DFT results

bare Ru(0001) slab, reaction Ru(EtCp)(dmpd) → C14H19Ru* + H* (by C-H scission; Ru(EtCp)(dmpd) = (2,4-dimethylpentadienyl)(ethylcyclopentadienyl)ruthenium) at a full inhibitor layer of butanal (bound by butanal → C4H7O* + ½ H2; 3.8 per nm²), 1.57 nm² surface unit cell | r²SCAN+rVV10 | Bader charge of the reacting Ru atom at the transition state 0.09 e | Bader charge of the reacting C atom at the transition state -0.13 e | Bader charge of the reacting H atom at the transition state -0.07 e